monoclinic HfGeSi4N8 [Pm] | PET-OMAD-S (machine-learned potential) (remark: doubtful: the cell and its end members may not have kept one structure) | ΔH_mix relative to GeSi2N4 (Pm) and HfSi2N4 (Pm): 21.20 meV per atom